DFT results

1. lanthanum yttriate (space group #12), (001) plane strained biaxially by -3%: DFT-r2SCAN average volume per atom 14 Å³ per atom
2. copper cobalt tin selenide (space group #5): DFT-PBE shortest Sn–X distance (X in the first shell) 2.635 Å, longest center-to-vertex distance in the Sn coordination polyhedron 2.639 Å
3. NaFe2As2 (space group I4/mmm): DFT-PBE average volume per atom 18 Å³ per atom
4. Lu2YSc3O9 (space group P3m1): DFT-PBEsol m_e* 1.36 m0